Simulation summary

C11H18N8O3 (Pmn2_1) by r2SCAN+rVV10 → C 2p orbital occupancy per atom 2.4, C 2p-band center vs. VBM (occupied states) -4.99 eV, H 1s orbital occupancy per atom 0.6, H 1s-band center vs. VBM (occupied states) -5.48 eV, O 2p orbital occupancy per atom 4.6, O 2p-band center vs. VBM (occupied states) -3.31 eV
ZrZn11 (I4_1/amd) by DFT-r2SCAN → Zr 4d orbital occupancy per atom 3.8, Zr 4d-band center vs. E_F (occupied states) -2.01 eV, Zn 3d orbital occupancy per atom 10, Zn 3d-band center vs. E_F (occupied states) -8.21 eV
C8H10K4O13 (C2) by r2SCAN+rVV10 → O 2p orbital occupancy per atom 4.8, O 2p-band center vs. VBM (occupied states) -3.12 eV
La3BiN (P63/mmc) by r2SCAN+rVV10 → Bi 6p orbital occupancy per atom 3.6, Bi 6p-band center vs. E_F (occupied states) -2.66 eV, N 2p orbital occupancy per atom 3.8, N 2p-band center vs. E_F (occupied states) -3.53 eV
Y2Co4Ge3P (P4mm) by DFT-r2SCAN → Ge 4p orbital occupancy per atom 3.0, Ge 4p-band center vs. E_F (occupied states) -3.76 eV, P 3p orbital occupancy per atom 3.7, P 3p-band center vs. E_F (occupied states) -4.92 eV
PtNb8Se20 (C2/m) by r2SCAN+rVV10 → Pt 5d orbital occupancy per atom 8.7, Pt 5d-band center vs. E_F (occupied states) -3.29 eV, Nb 4d orbital occupancy per atom 4.1, Se 4p orbital occupancy per atom 4.3, Se 4p-band center vs. E_F (occupied states) -3.35 eV
Ir2ZnIn (Fm-3m) by DFT-r2SCAN → Ir 5d orbital occupancy per atom 8.3, Ir 5d-band center vs. E_F (occupied states) -2.40 eV, Zn 3d orbital occupancy per atom 10, Zn 3d-band center vs. E_F (occupied states) -7.01 eV, In 5s orbital occupancy per atom 1.2, In 5s-band center vs. E_F (occupied states) -7.01 eV
Cs2MnI5 (P4/mmm) by r2SCAN+U+rVV10 → Cs 5p orbital occupancy per atom 6.0, Cs 5p-band center vs. E_F (occupied states) -7.69 eV, Mn 3d orbital occupancy per atom 5.3, Mn 3d-band center vs. E_F (occupied states) -4.22 eV, I 5p orbital occupancy per atom 5.5, I 5p-band center vs. E_F (occupied states) -1.59 eV
Mg8CoGa2 (C2/m) by DFT-r2SCAN → Co 3d orbital occupancy per atom 8.0, Co 3d-band center vs. E_F (occupied states) -2.16 eV, Ga 4s orbital occupancy per atom 1.7, Ga 4s-band center vs. E_F (occupied states) -6.37 eV, Ga 4p orbital occupancy per atom 3.8, Ga 4p-band center vs. E_F (occupied states) -2.42 eV
Sr2Au2Al (C2/c) by DFT-r2SCAN → Au 5d orbital occupancy per atom 9.8, Au 5d-band center vs. E_F (occupied states) -4.94 eV, Al 3p orbital occupancy per atom 2.9, Al 3p-band center vs. E_F (occupied states) -2.38 eV
C18H30N8NiO10 (P-1) by r2SCAN+rVV10 → N 2p orbital occupancy per atom 3.6, N 2p-band center vs. VBM (occupied states) -5.19 eV, H 1s orbital occupancy per atom 0.6, H 1s-band center vs. VBM (occupied states) -6.58 eV
CsPa2F11 (Ibam) by DFT-r2SCAN → Cs 5p orbital occupancy per atom 6.0, Cs 5p-band center vs. VBM (occupied states) -3.24 eV, Pa 6d orbital occupancy per atom 1.2, Pa 6d-band center vs. VBM (occupied states) -2.33 eV, Pa 5f orbital occupancy per atom 1.3, Pa 5f-band center vs. VBM (occupied states) -1.32 eV
Cs2ReIBr5 (I4mm) by r2SCAN+rVV10 → Cs 5p orbital occupancy per atom 6.0, Cs 5p-band center vs. VBM (occupied states) -7.11 eV, Re 5d orbital occupancy per atom 5.2, Re 5d-band center vs. VBM (occupied states) -2.65 eV, I 5p orbital occupancy per atom 5.3, I 5p-band center vs. VBM (occupied states) -1.44 eV
Ca3Cu7Ga2 (R-3m) by DFT-r2SCAN → Cu 3d orbital occupancy per atom 9.8, Cu 3d-band center vs. E_F (occupied states) -3.23 eV, Ga 4s orbital occupancy per atom 1.4, Ga 4s-band center vs. E_F (occupied states) -6.63 eV, Ga 4p orbital occupancy per atom 2.8, Ga 4p-band center vs. E_F (occupied states) -3.38 eV
LaRhPdSnSb (P4/nmm) by DFT-r2SCAN → La 5d orbital occupancy per atom 2.1, La 5d-band center vs. E_F (occupied states) -2.24 eV, La 4f orbital occupancy per atom 0.2, La 4f-band center vs. E_F (occupied states) -1.68 eV, Rh 4d orbital occupancy per atom 8.5, Rh 4d-band center vs. E_F (occupied states) -2.44 eV
KTl2MoF6 (Fm-3m) by r2SCAN+U → K 3p orbital occupancy per atom 6.0, K 3p-band center vs. VBM (occupied states) -11.83 eV, Tl 6s orbital occupancy per atom 1.9, Tl 6s-band center vs. VBM (occupied states) -4.38 eV, Tl 6p orbital occupancy per atom 0.4, Tl 6p-band center vs. VBM (occupied states) -4.51 eV
Ba3ErRu2O9 (P6_3/mmc) by DFT-r2SCAN → O 2p orbital occupancy per atom 5.0, O 2p-band center vs. VBM (occupied states) -3.40 eV
CaNi2O4 (Pbcm) by r2SCAN+U → Ni 3d orbital occupancy per atom 8.0, Ni 3d-band center vs. VBM (occupied states) -3.64 eV, O 2p orbital occupancy per atom 5.1, O 2p-band center vs. VBM (occupied states) -2.91 eV
FeCo3Ga2 (P-3m1) by DFT-r2SCAN → Fe 3d orbital occupancy per atom 6.6, Fe 3d-band center vs. E_F (occupied states) -3.22 eV, Co 3d orbital occupancy per atom 7.9, Co 3d-band center vs. E_F (occupied states) -1.99 eV, Ga 4s orbital occupancy per atom 1.2, Ga 4s-band center vs. E_F (occupied states) -7.68 eV
BiZnF5 (C2/c) by DFT-r2SCAN → F 2p orbital occupancy per atom 5.7, F 2p-band center vs. VBM (occupied states) -3.18 eV
SrPtZn2 (R3m) by DFT-r2SCAN → Pt 5d orbital occupancy per atom 9.5, Pt 5d-band center vs. E_F (occupied states) -3.26 eV, Zn 3d orbital occupancy per atom 10, Zn 3d-band center vs. E_F (occupied states) -7.47 eV
Ni2ScTe3 (P2_1/m) by r2SCAN+rVV10 → Ni 3d orbital occupancy per atom 8.9, Ni 3d-band center vs. E_F (occupied states) -2.01 eV, Sc 3d orbital occupancy per atom 1.9, Sc 3d-band center vs. E_F (occupied states) -2.20 eV, Te 5s orbital occupancy per atom 1.8, Te 5s-band center vs. E_F (occupied states) -11.48 eV
LaZnGe (P63/mmc) by DFT-r2SCAN → La 5d orbital occupancy per atom 2.3, La 5d-band center vs. E_F (occupied states) -2.11 eV, La 4f orbital occupancy per atom 0.1, La 4f-band center vs. E_F (occupied states) -1.73 eV, Zn 3d orbital occupancy per atom 9.9, Zn 3d-band center vs. E_F (occupied states) -7.49 eV
CsK2AuO2 (Pnma) by DFT-r2SCAN → Cs 5p orbital occupancy per atom 5.9, Cs 5p-band center vs. VBM (occupied states) -9.04 eV, K 3p orbital occupancy per atom 5.9, K 3p-band center vs. VBM (occupied states) -13.51 eV, Au 5d orbital occupancy per atom 9.4, Au 5d-band center vs. VBM (occupied states) -3.35 eV